First-principles data

Task: estimate the r2SCAN+rVV10 result for HCl adsorbed on the bare (0001) facet of Re (molecularly adsorbed at 0.95 per nm²) (remark: at best metastable, as a reacted form is lower in r2SCAN+rVV10).
Answer: d_min(Cl_ads-Re_surf) 2.70 Å and largest change in Cl–H bond distance upon adsorption 0.014 Å